1. Cd7Se3Te4 [P1], Sb substituting for Te (site 2 of 4), 1 in 8: optB88-vdW (remark: doubtful: it includes the strain energy of another functional's geometry) substitution energy 1.46 eV
2. Ni3 Pt4 Si8 Ti1 [Pm, #6], ruthenium on the platinum site (site 2 of 4), 1 in every 8 substituted: DFT (r2SCAN) substitution energy 0.28 eV
3. ordered Sn0.5Ge0.5Se [P3m1, #156], lithium on the germanium site (site 2 of 3), 1 in every 9 substituted: DFT-PBEsol substitution energy -1.54 eV
4. Ga1 Hf2 Mn3 [P63/mmc, #194], lead on the gallium site, 1 in every 6 substituted: r2SCAN+SOC (remark: doubtful: it includes the strain energy of another functional's geometry) substitution energy 2.26 eV
5. As1 Hf1 P1 Zr1 [P63mc, #186], selenium on the phosphorus site, 1 in every 8 substituted: hybrid DFT (HSE06) substitution energy 0.89 eV
6. wurtzite MgSe [P63mc, #186], iodine on the selenium site, 1 in every 36 substituted: SOGGA (remark: doubtful: it includes the strain energy of another functional's geometry) substitution energy 1.88 eV
7. Al1 Cu1 S1 Te1 [I212121, #24], chlorine on the sulfur site, 1 in every 8 substituted: hybrid DFT (HSE06) substitution energy 1.76 eV
8. Al1 B1 N1 P1 [Pmc21, #26], germanium on the boron site, 1 in every 8 substituted: DFT (LDA) (remark: doubtful: it includes the strain energy of another functional's geometry) substitution energy 2.06 eV